Computed values

Q: What does r²SCAN give for CaGa4Y in I-4m2?
A: The absorption cross section per unit volume of a small sphere in water from 400 to 700 nm is 16 μm²/μm³ and the absorption cross section per unit volume of a small sphere in water from 700 to 1350 nm is 8.8 μm²/μm³.

Q: What does r²SCAN give for Au2Hf3NiZn3 in P-62m?
A: The absorption cross section per unit volume of a small sphere in water from 400 to 700 nm is 15 μm²/μm³ and the absorption cross section per unit volume of a small sphere in water from 700 to 1350 nm is 4.8 μm²/μm³.